[PBEsol+SOC] rhombohedral CsOsF6 in R-3m, +2.4% shear, axes [1-100] and [11-20]: calculated band gap = 0.91 eV
[DFT-PBEsol] Zr4Si2CN in P-3m1: calculated band gap = 0.00 eV